{"formula": "CaMgZn2Al", "sg": "I-4m2", "xc": "SOGGA", "heat of formation [eV per atom]": -0.17}